According to PET-OMAD-S (machine-learned potential), MgAg2SnS4 [I-42m] has a formation energy per atom of -0.54 eV per atom.
According to RPA@r²SCAN, full-Heusler TiFe2Ge [Fm-3m] has a formation energy per atom of -0.43 eV per atom.
At the LDA level, Ga3Al3N2As4 [P3m1] (remark: doubtful: it includes the strain energy of another functional's geometry) shows a formation energy per atom of -0.27 eV per atom.
At the RPA@r²SCAN level, MnNb [Pm-3m] shows a formation energy per atom of -0.15 eV per atom.
According to MACE-MPA-0 (machine-learned potential), Ca2HfZrP4 [P2/m] has a formation energy per atom of -1.27 eV per atom.
According to HSE, CInMoTi [P-6m2] has a formation energy per atom of -0.48 eV per atom.
According to SCAN, PbSbTe3 [P2_1/m] (remark: doubtful: it includes the strain energy of another functional's geometry) has a formation energy per atom of -0.14 eV per atom.
According to r²SCAN+rVV10, CuGa3Mg2 [Pmm2] has a formation energy per atom of -0.13 eV per atom.